## NpMgEu2O6 in C2/m, 151Eu Mössbauer parameters
r2SCAN results
europium isomer shift referenced to EuF3: -6.5 mm/s

## SrPa2N4 in Cmcm
r2SCAN shifted to the HSE06 gap results
refractive index in the long-wavelength limit: 2.66
electronic dielectric constant: 7.09
refractive index n (λ = 589 nm): 2.87
long-wavelength birefringence: 0.023
birefringence at a wavelength of 589 nm: 0.057
photon energy at which the direct absorption coefficient reaches 1 μm⁻¹: 2.58 eV

## SrZrAs2O8 in C2/m
r2SCAN results
hydrostatic pressure coefficient of the energy gap: 28.2 meV/GPa
calculated volumetric deformation potential of the energy gap: -1.30 eV
calculated hydrostatic deformation potential of the lowest direct gap (dE/d ln V): -1.30 eV
inverse volume compressibility: 46.2 GPa

## CrInBaF6 in P3m1
r2SCAN+U results
stiffness matrix element C11: 87.5 GPa
stiffness matrix element C12: 46.2 GPa
stiffness matrix element C13: 31.5 GPa
stiffness matrix element C33: 57.8 GPa
stiffness matrix element C44: 20.5 GPa
stiffness matrix element C14: -1.8 GPa